Sn7La3 (space group Cmmm, orthorhombic), In substituting for Sn (site 2 of 4), 14.3% In doping; LAK; electronic DOS in a window of about ±0.4 eV centered on the Fermi energy: 0.510 states/eV per atom
Hf6Co3NiSi6 (space group Cm); DFT (r2SCAN); calculated energy band gap: 0.0 eV
IrGe (001) surface (space group Pnma, orthorhombic), 9.4 Å thin film; DFT (r2SCAN); work function Φ: 4.6 eV
BiAl3O6 (space group R3), Ge substituting for Bi, 1 in 4; PBEsol+D3 (remark: doubtful: it includes the strain energy of another functional's geometry); energy of substitution: 0.5 eV
Sn2CGe (11-20) surface (space group R3m, rhombohedral), 5.9 Å thin film; DFT (LDA); E_vac − E_VBM: 4.5 eV
AlY2N3 (space group R3, rhombohedral); PET-OMat-S+D3(BJ) (machine-learned potential); formation energy: -1.5 eV/atom
Cd3SSeTe (010) surface (space group Cm, monoclinic), 6.5 Å thin film; GLLB-SC; calculated minimum direct band gap: 2.880 eV
HfTe3 (space group P21/m, monoclinic), 2D form, 2 monolayers; PBE+D3(BJ) (remark: doubtful); cleavage energy: 0.7 J/m²
PdTiSi2 (space group Pmn21, orthorhombic); PET-OMat-S (machine-learned potential); Voigt–Reuss–Hill shear modulus: 50.02 GPa; Young's modulus (Voigt–Reuss–Hill average): 134.8 GPa
Ti2CSn MAX phase (space group P63/mmc); LAK; electronic DOS in a window of about ±0.4 eV centered on the Fermi energy: 0.421 states/eV per atom
TiO2 (space group C2, monoclinic), Al substituting for Ti (site 4 of 4), 12.5% Al doping; DFT (PBE); M_tot per cell: 1 μB; maximum local spin moment: 0.381 μB
InAlB10As12 (space group Cm, monoclinic); DFT (r2SCAN) (remark: doubtful: it includes the strain energy of another functional's geometry); formation energy: 0.0 eV/atom
CdZn3Cu4Ag4 (space group Pmm2, orthorhombic); DFT (PBEsol); electronic DOS in a window of about ±0.4 eV centered on the Fermi energy: 0.340 states/eV per atom
In2GaAlSe4S2 (space group P1); PET-OMat-S (machine-learned potential); formation energy: -0.5 eV/atom
Ni2TiSrSb2 (11-20) surface (space group R3m, rhombohedral), 6.5 Å thin film; DFT (PBE); electron affinity χ: 3.7 eV
NiPtCoFe (space group P4/mmm, tetragonal), neutral Ni antisite on the Pt site, 32-atom supercell, referenced to the pure elements; DFT (PBE); formation enthalpy: 0.2 eV